Calculated properties

| crystal | space group | theory | energy of mixing from HgGaAlS3Se and MgGaAlS3Se in the P1 structure [meV/atom] |
|---|---|---|---|
| MgHgGa2Al2S6Se2 | P1 | r2SCAN | 0.231 |